Within MACE-MPA-0 (machine-learned potential), UPd₄Al [F4̄3m, #216] is found to have a K0 of 147 GPa. LaIr2In2 [I4/mmm] was studied in r2SCAN meta-GGA, where its K0 equals 111 GPa. TiBi2RuO6 [R3] was studied in DFT (PBEsol), where its K0 equals 154 GPa. LaV₂Si₂C [P4/mmm, #123] was studied in MACE-MPA-0 (machine-learned potential), where its K0 equals 147 GPa. Within DFT (PBEsol), CsBaBi [P4/nmm, #129] (at 3 GPa) is found to have a K0 of 23 GPa. LiHg₂GaSe₄ [I4̄, #82] was studied in WC, where its K0 equals 46 GPa. Within r2SCAN meta-GGA, Mg₃CoAu₂ [P4/mmm, #123] is found to have a K0 of 98 GPa. Within r2SCAN meta-GGA, BaPbTe2 [P4/mmm] is found to have a K0 of 35 GPa. CrMoN₂ [P3̄m1, #164] was studied in PET-OMat-S (machine-learned potential), where its K0 equals 270 GPa. Sr2MgGeN [P21/m] was studied in PET-OMat-S (machine-learned potential), where its K0 equals 37 GPa. Within DFT (PBEsol), Cu is found to have a K0 of 166 GPa. Measurements on Cu (Fm-3m) find a bulk modulus of 140 GPa (cold-drawn). Ag₈In [I4/mmm, #139] was studied in PET-OMAD-S (machine-learned potential), where its K0 equals 107 GPa. Within r2SCAN+rVV10, SiP₄Se₇ [P3̄m1, #164] is found to have a K0 of 45 GPa. CaBi2SiO6 [R3] was studied in SevenNet-l3i5 (machine-learned potential), where its K0 equals 94 GPa. Within rVV10, C2H7ClN4O4Se [P-1] is found to have a K0 of 18 GPa. TiNb₂AlC₂ [P6₃/mmc, #194] was studied in HSE06 hybrid DFT, where its K0 equals 211 GPa. FeCo₄Pd [P6/mmm, #191] was studied in EAM (force field), where its K0 equals 174 GPa. Ta₃W₂CN₄ [P3m1, #156] (in the unit cell of Ta₃Zr₂CN₄) was studied in r2SCAN meta-GGA, where its K0 equals 258 GPa. Within DFT (PBEsol), CoIr₂Zn [P4mm, #99] is found to have a K0 of 242 GPa. Within PET-OMat-S (machine-learned potential), Pt₃Ni₄Cu [I4/mmm, #139] is found to have a K0 of 201 GPa. La₂PdCu [P4/mmm, #123] was studied in PET-OMAD-S (machine-learned potential), where its K0 equals 67 GPa. Zr₄Cu₃ [I4/mmm, #139] was studied in EAM (force field), where its K0 equals 110 GPa. Within PET-OMat-S (machine-learned potential), ordered Mg₀.₂₅Hg₀.₇₅S₀.₅Se₀.₅ [Fmm2, #42] is found to have a K0 of 46 GPa. Within MACE-MPA-0 (machine-learned potential), Sr₂CaIrSe₆ [P2₁/c, #14] is found to have a K0 of 34 GPa.